Calculated properties

[r2SCAN meta-GGA] zircon-type EuCrO4, (100) slab, 10.9-Å-thick slab: net spin moment = 1.2 Bohr magnetons per atom
[DFT (PBEsol)] potassium manganese trichloride in P4/mbm, (101) slab, 8.1-Å-thick slab (remark: not the ground state): net spin moment = 1.0 Bohr magnetons per atom